Formula	Space group	Theory	Remark	Net moment [μB per atom]
rhombohedral NaBiPoI2	R3m, rhombohedral	optB86b-vdW	-	0.00
LiTl2InF6	Fm-3m	r2SCAN+rVV10	-	0.00
tetragonal RbHgF4	I41/amd, tetragonal	r2SCAN	-	0.00
CdCl2-type NiCl2	-	r2SCAN+U	-	0.00
LiBePO4	Pc	HSE06	-	0.00
orthorhombic Sc4Be3Ge4	Pmm2, orthorhombic	r2SCAN	-	0.00
Ca2Pt6B3	P-6m2	r2SCAN	-	0.00
HS2O4Cl3	P1	r2SCAN+D4	-	0.00
Be3SiB2	P-4m2	r2SCAN	-	0.00
KLiF2	Pna21	r2SCAN	-	0.00
tetragonal Li2EuAlO4	I-42m, tetragonal	r2SCAN	-	0.75
hexagonal GdPdTl	P-62m, hexagonal	r2SCAN	-	2.48
cubic Ti3Sn	Fm-3m, cubic	r2SCAN	-	0.48
hexagonal Li3Sr2CaAs3	P-6m2, hexagonal	r2SCAN	-	0.00
Hf2WO6	Cmmm	r2SCAN	the magnetic order is undecided	0.11
trigonal Hg3SiSe2F6	P-3m1, trigonal	r2SCAN+rVV10	-	0.00
hexagonal Pd2Ga	P6/mmm, hexagonal	r2SCAN	-	0.00
monoclinic C3N3Br3	C2/c, monoclinic	r2SCAN+rVV10	-	0.00
orthorhombic NaCaAsO4	Pnma, orthorhombic	r2SCAN	-	0.00
rhombohedral Tl3SbTe3	R3m, rhombohedral	HSEsol	-	0.00
orthorhombic Co2FeO3F	Ima2, orthorhombic	r2SCAN+U+rVV10	-	0.71
orthorhombic Ag3Co2F7	Fmm2, orthorhombic	r2SCAN+U	-	0.00
tetragonal LiCu2NbS4	I-4, tetragonal	r2SCAN	-	0.00
UO2	Fm-3m	r2SCAN	-	0.00